We ran PBE+D3(BJ) on Ti2ReMoS8 [P3m1] (+2.25% shear strain between [11-20] and [1-100]) and found that its average nearest-neighbour interatomic distance is 2.398 angstrom, its shortest bond length from Mo to its first coordination sphere is 2.407 angstrom and its d_max from Mo to its first coordination shell is 2.432 angstrom.
We ran HSE06@PBE on Mg4NSbCl2 [I-4m2, no. 119] and found that its calculated minimum vertical band gap is 1.485 eV.